Computed values

* Zr2CuSi in C2/m, no. 12: r2SCAN meta-GGA D_calc 6.40 g cm⁻³, formation energy with respect to competing phases 68 meV atom⁻¹, atomisation energy per atom 5.57 eV per atom, N(EF) 0.60 per eV per atom
* ordered In0.5Ga0.5Se in R3m, no. 160: HSE06 hybrid DFT calculated lowest direct bandgap 1.27 eV
* YB3O6 in Ibam, no. 72: r2SCAN meta-GGA volume per atom 10 Å³/atom
* ScHf2TiGe2 in P-4m2: r2SCAN meta-GGA E_form -0.7 eV per atom
* Hf2MoO7 in R3m, no. 160: r2SCAN+rVV10 calculated band gap 3.0 eV
* ScMoBe4 in P63/mmc, no. 194: r2SCAN meta-GGA rigidity modulus 96 GPa, Young's modulus 231 GPa
* Mg2VRh5B2 in P4/mbm, no. 127: r2SCAN meta-GGA (remark: the magnetic order is undecided) net spin moment 0.0 μB/atom
* NbGe2 in Cmcm: the learned potential PET-MAD, at its own relaxed structure and not DFT's V0 (MLIP-relaxed structure) 16.52 Å³/atom, E_f (MLIP energies, MLIP-relaxed geometries) -0.239 eV per atom, MLIP energy above competing phases (MLIP-relaxed structures) 92 meV atom⁻¹; vs lab value: NbGe2 (P6222): formation enthalpy = -20.8 kcal/mol (298 K)